DFT results

When Hg3LaMg3Pd6Sr2 (F222) is calculated with AM05, the density of states within about 0.4 eV of the Fermi level is 0.430 states/eV per atom.
We ran DFT (PBEsol) on Ge3Ni2Sc (Fmmm) (remark: doubtful: it relaxed to a cell whose proportions differ from the given one's by over 8%) and found that its density of states within about 0.4 eV of the Fermi level is 0.507 states/eV per atom.
We ran MS0 on a substitutional In impurity at the Mo site (next to 6 Se) in Mo3NbSe4Te4 (P3m1) (1 out of 9) and found that its density of states within about 0.4 eV of the Fermi level is 0.497 states/eV per atom.
We ran DFT (r2SCAN) on C5NbSi3W (P3m1) and found that its density of states within about 0.4 eV of the Fermi level is 0.282 states/eV per atom.